Computed values

Crystal  Symmetry  Case  Method  Remark  Result
monoclinic In2GaAlP3Sb  Cm  ε_biax = -2% in the (001) plane  HSE06  -  d_max from Al to its first coordination shell 2.587 angstrom; out-of-plane strain ε_⊥ for the (001) orientation 1.940 %
orthorhombic Al6PAs5  C222  ε_biax = -0.75% in the (001) plane  r²SCAN  -  d_max from Al to its first coordination shell 2.452 angstrom; out-of-plane strain ε_⊥ for the (001) orientation 0.711 %
orthorhombic Mn2Co3Al  Cmmm  -  r²SCAN  -  d_max from Al to its first coordination shell 2.855 angstrom
orthorhombic In3AlP3As  Amm2  -  r²SCAN  -  d_max from Al to its first coordination shell 2.491 angstrom
monoclinic InAlSTe  Pm  ε_biax = +1% in the (001) plane  GGA-PBEsol  -  d_max from Al to its first coordination shell 2.717 angstrom; out-of-plane strain ε_⊥ for the (001) orientation -0.455 %
orthorhombic InAl3N4  Amm2  uniaxial strain ε = -2.4% along [100]  r²SCAN  -  d_max from Al to its first coordination shell 1.978 angstrom; average strain perpendicular to the loading direction 0.585 %
monoclinic In2GaAlP4  Pm  uniaxial strain ε = -1% along [010]  HSE06  -  d_max from Al to its first coordination shell 2.430 angstrom; average strain perpendicular to the loading direction 0.252 %
Mg2Pd2Al  Immm  +1.5% uniaxial strain along [001]  r²SCAN  -  d_max from Al to its first coordination shell 2.454 angstrom; average strain perpendicular to the loading direction -0.308 %
monoclinic CuAl2Se3I  Cm  under an applied pressure of 8 GPa  r²SCAN  -  d_max from Al to its first coordination shell 2.482 angstrom; volume strain ε_V -12.67 %
orthorhombic AlBN2  Pmc21  under an applied pressure of 4 GPa  r²SCAN  -  d_max from Al to its first coordination shell 1.874 angstrom; volume strain ε_V -1.412 %
Al4SiC4  P63mc  +2.25% uniaxial strain along [11-20], other dimensions held  r²SCAN  doubtful: a label or description may not fit the structure that was computed  d_max from Al to its first coordination shell 2.180 angstrom
orthorhombic Ga6AlAsSb6  Imm2  uniaxial strain ε = -1% along [100]  HSE06  -  d_max from Al to its first coordination shell 2.670 angstrom; average strain perpendicular to the loading direction 0.222 %
orthorhombic InGa2AlSb4  Amm2  ε_biax = -1% in the (100) plane  r²SCAN  -  d_max from Al to its first coordination shell 2.703 angstrom; out-of-plane strain ε_⊥ for the (100) orientation 0.624 %
orthorhombic Ta2AlCo5  C222  uniaxial strain ε = +1.2% along [100]  r²SCAN  -  d_max from Al to its first coordination shell 2.752 angstrom; average strain perpendicular to the loading direction -0.271 %
orthorhombic Al2PAs  Pmc21  under an applied pressure of 6 GPa  r²SCAN  -  d_max from Al to its first coordination shell 2.407 angstrom; volume strain ε_V -6.119 %
orthorhombic Al4AsSb3  Amm2  under an applied pressure of 3 GPa  r²SCAN  -  d_max from Al to its first coordination shell 2.646 angstrom; volume strain ε_V -4.471 %
orthorhombic Al3Ni2  Immm  -  r²SCAN  -  d_max from Al to its first coordination shell 3.083 angstrom
Ru2PtAl3  Cmmm  at 1.5 GPa  r²SCAN  -  d_max from Al to its first coordination shell 3.056 angstrom; volume strain ε_V -0.670 %
orthorhombic V5Al  Cmmm  under an applied pressure of 5 GPa  r²SCAN  -  d_max from Al to its first coordination shell 3.022 angstrom; volume strain ε_V -2.643 %
monoclinic In4AlSb3P2  Cm  ε_biax = +1% in the (001) plane  r²SCAN  -  d_max from Al to its first coordination shell 2.692 angstrom; out-of-plane strain ε_⊥ for the (001) orientation -0.973 %
Zr2Fe2Al  Immm  +3% uniaxial strain along [100]  r²SCAN  -  d_max from Al to its first coordination shell 2.589 angstrom; average strain perpendicular to the loading direction -0.999 %
monoclinic ScInAl2N4  C2/m  ε_biax = +2% in the (001) plane  r²SCAN  -  d_max from Al to its first coordination shell 2.160 angstrom; out-of-plane strain ε_⊥ for the (001) orientation -1.305 %
orthorhombic GaAl2NP2  Imm2  under an applied pressure of 6 GPa  r²SCAN  -  d_max from Al to its first coordination shell 1.861 angstrom; volume strain ε_V -4.801 %
W2Co3Al  Cmmm  -1.2% biaxial strain in the (001) plane  r²SCAN  -  d_max from Al to its first coordination shell 2.731 angstrom; out-of-plane strain ε_⊥ for the (001) orientation 0.955 %
orthorhombic In4AlN5  Imm2  uniaxial strain ε = -1.2% along [010]  r²SCAN  -  d_max from Al to its first coordination shell 1.980 angstrom; average strain perpendicular to the loading direction 0.383 %
Ga3AlN4  Amm2  -1.5% uniaxial strain along [001]  r²SCAN  -  d_max from Al to its first coordination shell 1.903 angstrom; average strain perpendicular to the loading direction 0.540 %
monoclinic InAlB2N4  Pm  uniaxial strain ε = -0.75% along [001]  r²SCAN  -  d_max from Al to its first coordination shell 1.976 angstrom; average strain perpendicular to the loading direction 0.182 %
orthorhombic Ga3AlPAs3  Pmm2  ε_biax = +1% in the (001) plane  r²SCAN  -  d_max from Al to its first coordination shell 2.458 angstrom; out-of-plane strain ε_⊥ for the (001) orientation -0.891 %
orthorhombic GaAl2N3  Immm  under an applied pressure of 4 GPa  r²SCAN  -  d_max from Al to its first coordination shell 2.043 angstrom; volume strain ε_V -1.442 %
Ga2AlP2As  Cm  -0.8% uniaxial strain along [100]  r²SCAN  -  d_max from Al to its first coordination shell 2.423 angstrom; average strain perpendicular to the loading direction 0.185 %
monoclinic Ga2AlTe3  C2/m  uniaxial strain ε = +2.4% along [010]  r²SCAN+D3(BJ)  -  d_max from Al to its first coordination shell 2.666 angstrom; average strain perpendicular to the loading direction -0.722 %
monoclinic InAl6Sb3As4  C2/m  under an applied pressure of 4 GPa  r²SCAN  -  d_max from Al to its first coordination shell 2.957 angstrom; volume strain ε_V -4.775 %